Formula; Space group; Case; Method; Result
Ga4NP3; P3m1; (11-20) surface, 9.2 Å film; WC; computed smallest direct gap 1.042 eV
rhombohedral Ba4PtO6; R-3c; -; TASK; "computed widest gap near the Fermi level 2.529 eV; computed gap between filled and empty levels 2.529 eV"
cubic ZrMnRh2; Fm-3m; neutral Rh antisite on the Zr site (Rh_Zr), 32 atoms per supercell, pure elements as reference; GGA-PBEsol; formation energy 2.51 eV
monoclinic HfZr2TiN4; C2/m; -; PET-MAD-S 1.6 (machine-learned potential); bulk modulus 217 GPa